DFT results

compound; symmetry; case; method; remark; result; lab value
Ge₃Si₂C; #44; -; DFT (PBEsol); -; "lattice constant a 3.619 Å; unit cell dimension b 3.721 Å; lattice parameter c 15.82 Å; ρ 4.460 g/cm3; average nearest-neighbour interatomic distance 2.207 Å; minimum atomic pair distance r_min 2.037 Å"; -
lithium titanium oxide (LiTiO₂); #141; -; MACE-MPA-0 (machine-learned potential); -; atomic volume 9.1 A^3/atom; -
strontium calcium oxide (SrCa₃O₄); #12; (010)-oriented surface, 8.6 Å thick layer; PBE+D3; -; E_vac − E_CBM 1.35 eV; -
WSSe; Pm; neutral Se vacancy (site 2 of 4), 24-atom cell, from the pure elements; PET-OMat-S+D3(BJ) (machine-learned potential); -; E_form 3.18 eV; -
lead tin selenide (PbSn₄Se₅); #139; (110)-oriented surface, 9.0 Å thick layer; DFT (PBE); doubtful: it includes the strain energy of another functional's geometry; specific surface energy 0.15 J m⁻²; -
lutetium gold germanide (LuAuGe); #186; (112̄0)-oriented surface, 6.5 Å thick layer; DFT (PBE); doubtful; work function φ 4.08 eV; -
Y2ZnCu; Fm-3m; -; DFT-LDA; doubtful: it includes the strain energy of another functional's geometry; excess enthalpy over a mechanical mixture of Pm3̄m YZn and Pm3̄m YCu 14.37 meV/atom; -
α-SrSi₂(001) surface; -; 6.6 Å thick layer; DFT (PBEsol); -; work function φ 3.40 eV; -
NiSePS₂; #5; two-dimensional crystal, 1 monolayer; PBE+D3(BJ); -; formation enthalpy -0.19 eV/atom; -
Fe₇Co intermetallic; #229; Au_Co, 1 out of 4; DFT (PBE); -; energy of substitution 0.96 eV; -
rh-In₂O₃(0001) surface; -; 9.7 Å thick layer; DFT (PBEsol); -; E_vac − E_CBM 5.16 eV; In2O3 (Ia-3): electron affinity 4.5 eV
VTaC2; P4/mmm; -; PET-OMAD-S (machine-learned potential); -; atomic volume 10.0 A^3/atom; -
RuAl₂ intermetallic; #70; -; r2SCAN meta-GGA; -; calculated energy gap between occupied and unoccupied states 0.165 eV; -
hafnium tin tungsten oxide (HfSnW₂O₁₀); #8; -; DFT (PBE); -; formation enthalpy -2.19 eV/atom; -
Ga₅InP₃As₃(101̄0) surface; #157; 18.1 Å thick layer; r2SCAN meta-GGA; doubtful: it includes the strain energy of another functional's geometry; specific surface energy 0.62 J m⁻²; -
NiPtGeSi(010) surface; #11; 7.1 Å thick layer; r2SCAN meta-GGA; -; work function φ 4.82 eV; -
tetragonal GeO₂; -; N_O, 1 out of 16; DFT (PBEsol); -; "total spin moment per cell 0.999 Bohr magnetons; largest local magnetic moment (spin contribution) 0.563 Bohr magnetons"; -
GaB₅As₆; #8; -; DFT (PBE); -; directional harmonic mean hole mass ⟨1/mh*⟩⁻¹ 0.263 m_0; -
MoPI; P63mc; sheet, 1 layer; DFT-LDA; doubtful; work function φ 3.57 eV; -
3C-SiC(110) surface; #216; H-capped slab of thickness 9.2 Å; HSE06@PBE; -; E_vac − E_CBM 2.69 eV; -
bismuth aluminum oxide (Bi₂Al₄O₉); #55; -; DFT (PBEsol); -; formation enthalpy -2.54 eV/atom; -
Ti2AuCuSi4; P-4m2; -; r2SCAN+SOC; -; N(E) within ~0.4 eV of EF 0.424 states/eV per atom; -
GeSiO4; P-421m; Al substituting for Ge, 1 in 4; DFT-LDA; -; energy of substitution -2.23 eV; -
lanthanum iridium germanide (LaIrGe₃); #107; (100)-oriented surface, 8.9 Å thick layer; DFT (PBE); -; "average nearest-neighbour interatomic distance 2.600 Å; slab thickness d between the centres of the outermost atoms 7.048 Å; minimum atomic pair distance r_min 2.400 Å"; -